formula  space group  system  method  remark  result
Sc6As3Sb2Bi  C2/m  -  DFT (PBEsol)  -  density of states within about 0.4 eV of the Fermi energy 0.250 states/eV per atom
IrTi3O  Cmcm  Pb atom occupying an Ir lattice site (PbIr), substituted fraction x = 1/6  TASK  -  density of states within about 0.4 eV of the Fermi energy 0.629 states/eV per atom
L12 Co3V  -  Nb atom occupying a Co lattice site (Nb_{Co}), 16.7% Nb substitution  LDA (VWN)  -  density of states within about 0.4 eV of the Fermi energy 1.028 states/eV per atom
Mg2FeGa3  P63/mmc  neutral H interstitial, 36-atom cell  DFT (r2SCAN)  -  density of states within about 0.4 eV of the Fermi energy 0.348 states/eV per atom; spin polarization near the Fermi level -32.42 %; net μ_spin per cell 11.01 μB; largest atomic spin magnetic moment 2.297 μB
φ-In2Ag  I4/mcm  Y atom occupying an Ag lattice site (YAg), 12.5% Y substitution  DFT (r2SCAN)  -  density of states within about 0.4 eV of the Fermi energy 0.391 states/eV per atom
InMg2SrGe  I4mm  -  DFT (PBEsol)  -  density of states within about 0.4 eV of the Fermi energy 0.299 states/eV per atom
Mg2Ge  P4/nmm  Al atom occupying a Mg lattice site (AlMg) (12-fold site), substituted fraction x = 1/16  hybrid DFT (HSE06)  -  density of states within about 0.4 eV of the Fermi energy 0.201 states/eV per atom
Al4V8CN3  P-3m1  Fe atom occupying an Al lattice site (Fe_{Al}) (site 2 of 2), 8.33% Fe substitution  DFT (r2SCAN)  doubtful  density of states within about 0.4 eV of the Fermi energy 0.637 states/eV per atom; spin polarization near the Fermi level 1.62 %; net μ_spin per cell 3.646 μB; largest atomic spin magnetic moment 3.012 μB
Mo3Ir  Pm-3n  Pd substituting for Mo, 1 in 24  optPBE-vdW  -  density of states within about 0.4 eV of the Fermi energy 0.988 states/eV per atom
La8Sb2Se5S  Fmmm  closely spaced dopants  DFT-LDA  -  density of states within about 0.4 eV of the Fermi energy 0.496 states/eV per atom
La2Ni4AlP3  P-4m2  neutral La vacancy, 30-atom cell  mBEEF  -  density of states within about 0.4 eV of the Fermi energy 0.576 states/eV per atom
Al2PdPtLa  P4/nmm  -  DFT (PBEsol)  -  density of states within about 0.4 eV of the Fermi energy 0.712 states/eV per atom